First-principles data

With DFT-PBEsol, we obtain for AlB2-type CrB₂ (+1% uniaxial strain along [0001]) a lattice constant a of 2.982 Å, a lattice constant c of 2.913 Å, a density of 5.449 g/cm³, a mean distance to the nearest neighbour of 1.900 Å, a shortest distance from B to its first shell of neighbours of 1.722 Å and a longest distance from B to its first shell of neighbours of 1.722 Å. Experimentally, unstrained CrB2 (P6/mmm) has a density of 5.22 g/cm³ (pycnometry). Experimentally, unstrained CrB2 (hexagonal, P6/mmm) has a = 2.969 Å.
With optB86b-vdW, we obtain for ZrHfCu (P4/nmm, #129) (remark: doubtful: it includes the strain energy of another functional's geometry) a formation energy of -0.16 eV per atom.
With r²SCAN+D3(BJ), we obtain for HRhS₂ (Pmn2₁, #31) a hole mass (harmonic mean over directions) of 0.884 m_e.
With DFT-r2SCAN, we obtain for W2B (I4/mcm) (+1.8% shear strain between [001] and [100]) a mean distance to the nearest neighbour of 2.367 Å, a shortest distance from B to its first shell of neighbours of 2.367 Å and a longest distance from B to its first shell of neighbours of 2.399 Å.
With DFT-HSE06, we obtain for ordered Mg₀.₂₅Zn₀.₇₅Ni (P4/mmm, #123) (on the lattice of MgPd4Zn3) a bulk modulus of 52 GPa.
Calculations on RuIr6Ag3 (P3m1) with MACE-MPA-0 (machine-learned potential) yield an elastic constant C44 of 39.68 GPa, a Poisson's ratio (Hill average) of 0.341, a longitudinal speed of sound in a polycrystal of 4.369 km/s, a transverse speed of sound in a polycrystal of 2.146 km/s and an elastic Debye temperature of 289.5 K.
Calculations on Hg₃Zn₃S₄Se₂ (P3m1, #156) (-1.5% uniaxial strain along [11-20]) with DFT-HSE06 yield a lattice constant a of 4.067 Å, a lattice constant c of 20.21 Å, a density of 6.287 g/cm³, a mean distance to the nearest neighbour of 2.452 Å, a shortest distance from Zn to its first shell of neighbours of 2.334 Å and a longest distance from Zn to its first shell of neighbours of 2.481 Å.
With GAM, we obtain for Sc₂InO (R-3m, #166) a volume of 17.4 Å³ per atom.
With PET-OMat-S (machine-learned potential), we obtain for NbTaGe (P4/nmm, #129) (remark: without LO-TO splitting) a highest zone-center phonon frequency of 247 cm⁻¹.
Calculations on C₇H₈Cl₂O₄ (C2, #5) with HSE06+D3 (remark: doubtful) yield a hole mass (harmonic mean over directions) of 8.155 m_e.
With DFT-HSE06, we obtain for HfZr₂In (P4/mmm, #123) (remark: doubtful) a mean Fermi velocity of 4.514 10⁵ m/s.
With PET-OMat-S (machine-learned potential), we obtain for AuCu₄In (Cmmm, #65) a volume of 14.4 Å³ per atom.
With DFT-PBEsol, we obtain for KYSe₂ (R-3m, #166) a density of 4.217 g/cm³, a mean distance to the nearest neighbour of 2.960 Å, a lattice constant a of 4.147 Å, a lattice constant c of 22.68 Å and a mean distance from the Y site to its 6 nearest neighbours of 2.859 Å.
Calculations on Pt₄AuNi₅ (P4/mmm, #123) with DFT (LDA) (remark: doubtful) yield a lowest optical phonon at the zone centre (negative if imaginary) of 47.67 cm⁻¹.
Calculations on MgZrGa₆ (C2/m, #12) (C2/m order) with DFT-r2SCAN yield a formation energy of -0.25 eV per atom.
Calculations on Mg₂CdZn₄O₇ (R3m, #160) with DFT-r2SCAN yield a volume of 12.4 Å³ per atom.
With DFT-r2SCAN, we obtain for MgCdZn₄Se₆ (P3m1, #156) a bulk modulus of 59 GPa.
Calculations on SrNb₆O₁₆ (Amm2, #38) with DFT-PBEsol yield a mean electron effective mass of 0.55 electron masses.
Calculations on GdZnSi (P-6m2, #187) with MACE-MPA-0 (machine-learned potential) yield an elastic constant C44 of 59.97 GPa, a Poisson's ratio (Hill average) of 0.217, a longitudinal speed of sound in a polycrystal of 4.930 km/s, a transverse speed of sound in a polycrystal of 2.963 km/s and an elastic Debye temperature of 359.1 K.
Calculations on Rb₂K₂HgP₂ (R-3m, #166) with DFT-PBEsol yield a density of 3.290 g/cm³, a mean distance to the nearest neighbour of 2.914 Å, a lattice constant a of 5.786 Å, a lattice constant c of 26.73 Å and a mean distance from the Hg site to its 2 nearest neighbours of 2.393 Å.
With DFT-HSE06, we obtain for CrTeBr (R3m, #160) a mean electron effective mass of 0.65 electron masses.
With DFT-r2SCAN, we obtain for Ni3Au3Ga2 (Pmmm) a density of 13.50 g/cm³, a mean distance to the nearest neighbour of 2.606 Å, a lattice constant a of 3.788 Å, a lattice constant b of 3.890 Å, a lattice constant c of 7.568 Å and a mean distance from the Au site to its 12 nearest neighbours of 2.726 Å.
Calculations on MnP₂ (P6/mmm, #191) with MS0 (remark: not the ground state; doubtful: this method may have relaxed the cell to another structure than the given one) yield a formation energy of 0.45 eV per atom.
Calculations on CoIrAl (F-43m, #216) (spins 120° spiral) with DFT-PBEsol yield a density of states within about 0.4 eV of the Fermi level of 1.132 states/eV per atom, a largest spin moment on one atom of 1.636 μB and an energy relative to the parallel start of 148.5 meV per Co atom.